First-principles data

GeMo2Te5 (P3m1, #156) by rev-vdW-DF2 -> crystal density 7.05 g/cm³, E_compound − E_competing phases 69 meV atom⁻¹, N(EF) 0.05 per eV per atom
Ca2AuPb (P4/mmm) by r²SCAN -> 300 K resistivity of 8-nm-wide square nanowires calculated with the r²SCAN functional 17.8 μΩ·cm